{"formula": "HZO (HfZrO4)", "sg": "Pc", "case": "complex of a substitutional tantalum impurity at the hafnium site and hydrogen in an interstitial position, polar orthorhombic phase, Hf and Zr in alternate (001) planes, charge +1, spin 1/2, about C1 symmetry, nucleus: Ta with 7 O at 2.01 to 2.31 Å, part of the defect and with the most spin", "xc": "HSE06", "remark": "transition-metal guests' couplings missed their lab check; this charge is never the stable one; much of the isotropic part may be the PAW potential's error; the PAW potential made test molecules' isotropic parts too large; the orbital term is left out, and may be large; the isotropic part lacks core polarization; in a test radical the isotropic part was over 25% off the all-electron value", "isotropic part a_iso of the ¹⁸¹Ta hyperfine tensor [MHz]": -443}
{"formula": "alpha-aluminium oxide", "case": "substitutional tantalum impurity at the aluminum site, charge 0, spin 1, about C3 symmetry, nucleus: Ta with 6 O at 2.04 to 2.12 Å, part of the defect and with the most spin", "xc": "DD-PBE0 on HSE06 geometries", "remark": "transition-metal guests' couplings missed their lab check; much of the isotropic part may be the PAW potential's error; the PAW potential made test molecules' isotropic parts too large; the orbital term is left out, and may be large; the isotropic part lacks core polarization", "isotropic part a_iso of the ¹⁸¹Ta hyperfine tensor [MHz]": -618}